Simulation summary

[PBEsol+D3(BJ)] Sr₃SSe₂ (space group Immm, orthorhombic): wavenumber of the lowest-lying optical phonon at the Brillouin zone centre (negative if imaginary) = 88.90 cm-1
[PET-OMAD-S (machine-learned potential)] ordered Mg₀.₇₅Hg₀.₂₅S (space group P4̄3m, cubic): ΔE_f = -1.11 eV per atom
[DFT-PBEsol] MgGeAs2 (space group I-42d): volume per atom = 24.6 A^3/atom
[HLE17] Ga₅P₃Se₃ (space group Pmm2, orthorhombic): CBM effective mass = 0.16 m₀
[DFT-PBEsol] K2TeCl4I2 (space group I4/m): θ_D^el = 118.5 K
[DFT-r2SCAN] Ga₄S₄TeSe (space group Imm2, orthorhombic): CBM effective mass = 0.45 m₀
[OFR2] HfAgInSn (space group Pmmm, orthorhombic): near-Fermi-level density of states (DOS, window half-width ≈ 0.2 eV) = 0.395 states/eV per atom, ⟨v_F⟩ = 6.545 10⁵ m/s
[PET-OMat-S (machine-learned potential)] LaCu₂Zn₂ (space group Fmmm, orthorhombic): volume per atom = 18.6 A^3/atom